Calculated properties

r²SCAN+D3(BJ) gives Bi2 Br1 I1 Se2 (space group No. 6) a heat of formation of -0.66 eV per atom. DFT (LDA) gives As1 Ga1 S1 Zn1 (space group No. 160) a heat of formation of -0.59 eV per atom. rMS-RPBEl gives Bi2 O2 Te1 (space group No. 139) a density of states N(E) averaged over approximately EF ± 0.2 eV of 0.057 states/eV per atom. PET-OMat-S (machine-learned potential) gives BaZnIn2Ge (space group Imm2) a volume per atom of 27.2 Å^3/atom. AM05+U predicts that Na2ZnSnTe4 (space group I-4) has an electron effective mass of 0.24 m_e. DFT (PBEsol) predicts that Sb3AlP3As (space group Amm2) has a density of states N(E) averaged over approximately EF ± 0.4 eV of 0.316 states/eV per atom and a maximum zone-centre vibrational frequency of the computational cell of 281.3 cm-1. DFT (LDA) gives C1 Si3 (space group No. 187) (+2.25% (0001) biaxial strain) a density of states N(E) averaged over approximately EF ± 0.2 eV of 0.134 states/eV per atom. PET-OMAD-S (machine-learned potential) predicts that Cd3 Mg2 S5 (space group No. 160) has a volume per atom of 23.9 Å^3/atom. DFT (r2SCAN) predicts that Cd4 S3 Te1 (space group No. 160) has a lowest zone-centre optic mode frequency (negative when imaginary) of 24.75 cm-1. rev-vdW-DF2 predicts that S6 Sn2 Ti1 (space group No. 12) has a lowest zone-centre optic mode frequency (negative when imaginary) of -112.7 cm-1. SevenNet-l3i5 (machine-learned potential) gives Hg1 S3 Te1 Zn3 (space group No. 160) a volume per atom of 23.6 Å^3/atom. r²SCAN+rVV10 gives Cl1 H1 Pb1 Se1 (space group No. 12) (+1.5% (001) biaxial strain) (remark: without LO-TO splitting) a top zone-centre optical mode of 2383 cm-1. optB88-vdW predicts that As4 Ba1 Pb4 Sr1 (space group No. 10) has a heat of formation of -0.64 eV per atom. hybrid DFT (HSE06) gives Cd1 Se3 Sr2 (space group No. 71) a heat of formation of -1.66 eV per atom. DFT (r2SCAN) gives Ge2Sn2S3Se (space group R3m) (+3.38% shear strain between [1-100] and [0001]) (remark: doubtful: it relaxed to a cell whose proportions differ from the given one's by over 8%) a lowest zone-centre optic mode frequency (negative when imaginary) of 35.09 cm-1. DFT (r2SCAN) predicts that Ag2 S3 Sb2 Se3 (space group No. 8) (remark: doubtful: the cell and its end members may not have kept one structure) has a ΔE_mix vs. Cmcm AgSbSe3 and Cmcm AgSbS3 of 8.986 meV per atom.